Simulation summary

crystal & symmetry & theory & result \\
\hline
orthorhombic Cr1 Ni1 Pt3 & No. 63 & r2SCAN+SOC & Ni orbital moment for magnetization along the a axis -0.018 Bohr magnetons; μ$_{orb}$ of Ni (spins ∥ c) -0.006 Bohr magnetons \\
hexagonal Co1 Pt3 & No. 194 & r2SCAN+SOC & μ$_{orb}$ of Co (spins ∥ c) 0.021 Bohr magnetons; μ$_{orb}$ of Pt (spins ∥ c) 0.076 Bohr magnetons; Co orbital moment for magnetization along the a axis 0.040 Bohr magnetons \\
orthorhombic Co1 Ir1 Mn6 & No. 38 & r2SCAN+SOC & Ir orbital moment for magnetization along the a axis 0.024 Bohr magnetons; μ$_{orb}$ of Ir (spins ∥ c) 0.026 Bohr magnetons \\
cubic Co1 Ga1 Ir1 Mn1 & No. 216 & r2SCAN+SOC & orbital moment μ$_{L}$ of Mn with magnetisation parallel to [1 $\bar{1}$ 1] 0.038 Bohr magnetons; orbital moment μ$_{L}$ of Co with magnetisation parallel to [1 $\bar{1}$ 1] 0.025 Bohr magnetons; orbital moment μ$_{L}$ of Ga with magnetisation parallel to [1 $\bar{1}$ 1] -0.007 Bohr magnetons; orbital moment μ$_{L}$ of Mn with magnetisation parallel to [110] 0.045 Bohr magnetons; orbital moment μ$_{L}$ of Co with magnetisation parallel to [110] 0.017 Bohr magnetons \\